DFT results

FePtCu (Imm2), (100) surface, 4.0 Å film
functional: DFT-PBEsol
net moment: 1.20 μB per atom

α-Cu3V2O8 (P-1), Si substituting for V, 1 in 4
functional: PBEsol+DMFT
largest lasting moment of a d shell in the paramagnet: 0.865 μB
largest instantaneous moment of a d shell: 0.968 μB

β-Ba2TiO4, gadolinium incorporated on the titanium sublattice (GdTi), 1 in every 4 substituted
functional: SCAN0
remark: doubtful
calculated widest gap near the Fermi level: 2.980 eV

Pd2NiAu3Sn6 (C2/m, no. 12)
functional: WC
remark: doubtful: it includes the strain energy of another functional's geometry
energy of formation: -0.27 eV per atom

La2MoO6 (I4_1/acd, no. 142), platinum incorporated on the molybdenum sublattice (PtMo), 1 in every 4 substituted
functional: BEEF-vdW
net spin moment of the cell: 2 μB
largest spin moment on one atom: 0.653 μB

CaSn2P2 (R-3m, no. 166)
functional: optB88-vdW
density of states within about 0.4 eV of the Fermi level: 0.118 states/eV per atom

MgZn2S3 (Cmc2_1, no. 36), neutral zinc vacancy (VZn), 48 atoms per supercell
functional: DFT (r2SCAN)
mean outward shift of the defect site's first shell of neighbours: 0.003 Å
largest shift of a host atom: 0.065 Å

Mg7In (Fm-3m, no. 225), neutral magnesium vacancy (VMg) (next to 12 Mg), supercell of 64 atoms, under magnesium-rich conditions
functional: DFT-PBEsol
remark: doubtful
defect formation energy: 1.08 eV